WGe3O8 in Immm was studied in PET-OMAD-S (machine-learned potential) (remark: doubtful: the cell and its end members may not have kept one structure), where its mixing energy relative to GeO2 and WO2 in the P42/mnm structure equals 90.61 meV atom⁻¹.